Compound & Space group & Method & Volume [Å³ per atom] \\
\hline
MnSbO4 & #65 & r²SCAN+U+rVV10 & 11.3 \\